DFT results

the gas-phase reaction BiH2(NHtBu) → BiH2 + NHtBu was studied in a collision-limit estimate on ωB97M-V//PBE0-D3(BJ) (remark: not checked against measurements), where its log10 k_∞ (s⁻¹), upper bound, 200 °C equals -1.8, its log10 k_∞ (s⁻¹), upper bound, 300 °C equals 1.8 and its log10 k_∞ (s⁻¹), upper bound, 400 °C equals 4.3.

Within ωB97M-V//ωB97X-D3(BJ), the loss of neutral Rh from gas-phase Rh(PF₃)⁺ to give PF₃⁺ (remark: not checked against measurements; a ground state's spin is unsure; an atom's spin-orbit lowering may be too small) is found to have a fragmentation energy at 0 K of 5.91 eV.

acetic acid adsorbed on fluorinated wurtzite ZnO(10-10), with 11.9 F per nm² (associative (non-dissociative) adsorption at 0.75 nm⁻²) was studied in r2SCAN+rVV10 (remark: the surface is metastable, as it has a lower form), where its q_ads (Bader, net) equals 0.03 e and its adsorption-induced vacuum level shift equals -0.56 eV.

one nickel atom on an unsupported GaSe monolayer with one selenium vacancy on the upper side was studied in HSE06+rVV10 on r2SCAN+rVV10 geometries (remark: not checked against measurements), where its trans-sheet penetration energy barrier measured from the deepest adsorption or binding site equals 2.47 eV.

Within ωB97M-V//ωB97X-D3(BJ), the gas-phase dissociative electron attachment e⁻ + IrMe(CO)3 → Ir(CO)3⁻ + CH3 (remark: not checked against measurements) is found to have a thermochemical onset at 0 K of 0.43 eV.

Within HSE06 on r2SCAN geometries, a Zn atom (bonded to 4 O; 3.46 Å from the defect) at an O vacancy (charge +2; the missing O was bonded to 2 Ga and 1 Zn; nearest metals Ga at 2.1 Å, Zn at 2.4 Å, Zn at 3.1 Å, Ga at 3.2 Å and Zn at 3.5 Å) in In-Ga-Zn oxide (amorphous, 1:1:2 metal atomic ratio) (remark: such values missed their lab check; a learned potential made the glass) is found to have a zinc-67 quadrupolar coupling C_Q of 21.3 MHz.

Within HSE06 on r2SCAN geometries, an O atom (neighbours Zn at 2.03 Å (which has 4 O), In at 2.09 Å (5 O), In at 2.23 Å (6 O); 2.93 Å from the defect) at an O vacancy (charge +1; the missing O was bonded to 3 In; nearest metals In at 1.9 Å, In at 2.1 Å, In at 2.7 Å, Zn at 3.0 Å and Zn at 3.3 Å) in amorphous indium zinc oxide with an atomic In:Zn ratio of 1:1 (remark: not checked against measurements; a learned potential made the glass; this form is never the stable one in HSE06) is found to have a Fermi contact coupling A_iso of ¹⁷O of -33.9 MHz, a principal ¹⁷O HFCC (smallest in magnitude) of -21.4 MHz, an oxygen-17 principal hyperfine parameter A of intermediate magnitude of -21.7 MHz and a ¹⁷O hyperfine coupling A_zz (largest-magnitude principal value) of -58.6 MHz.

The ligand transfer F* + AlCl(CH3)2 → CH3* + AlFCl(CH3), which hands CH3 to a top Ga atom (originally bonded to 3 F and 2 O) on surface-fluorinated β-Ga₂O₃(010), 11.6 F nm⁻² (1.37 nm^2 surface supercell) was studied in r2SCAN+rVV10 (remark: this method missed its lab check on barriers; a higher saddle may lie on the way; the saddle covers only a later part of the step; the saddle covers only part of the step; the saddle may be that of another motion; the surface is metastable, as it has a lower form), where its barrier for the reverse step, starting from the adsorbed products equals 0.24 eV.

(Ca, Hf)-codoped w-GaN with Ca on 16.7% and Hf on 16.7% of cation sites ((0001) film, 0% biaxial strain, one Ga₃₂Ca₈Hf₈N₄₈ SQS) was studied in r2SCAN meta-GGA (remark: the same calculation in r2SCAN+rVV10 missed its lab check), where its high-frequency relative permittivity ε_∞ perpendicular to c equals 5.76 and its ε_∞,∥ equals 5.88.

A Zn atom (bonded to 4 O; 3.27 Å from the defect) at an O vacancy holding two H (charge +2; as one H on metal and a hydroxyl; the missing O was bonded to 1 Ga and 2 Zn; nearest metals Ga at 1.8 Å, Zn at 1.9 Å, Zn at 2.9 Å, Ga at 3.3 Å and Zn at 3.4 Å) in In-Ga-Zn oxide (amorphous, 1:1:4 metal atomic ratio) was studied in r2SCAN meta-GGA (remark: such values missed their lab check; a learned potential made the glass), where its zinc-67 quadrupolar coupling C_Q equals 26.1 MHz and its quadrupolar asymmetry equals 0.79.

Within r2SCAN meta-GGA, a freestanding 0.64 nm (001) film of orthorhombic titanium disilicide (TiSi₂) [Fddd] (3-atomic-layer slab with an ordered overlayer of 5.1 Cl atoms per nm² adsorbed on its upper surface, axes chosen so that a < b < c) is found to have a Cl height above the topmost atom of the film of 2.24 Å and a closest contact distance from adsorbed chlorine to any titanium atom of 2.24 Å.

Within ωB97M-V//ωB97X-D3(BJ), the gas-phase abstraction Ru(cymene)(tmm) + CH3 → Ru(cyclo[C(C(CH3)2)CHCHC(CH3)CHCH])(tmm) + CH4 (cymene: p-cymene, tmm: trimethylenemethane) (remark: this method missed its lab check on activation energies) is found to have an activation enthalpy ΔH‡ at 298 K for the doublet pathway from isolated reactants of 32.2 kJ mol⁻¹.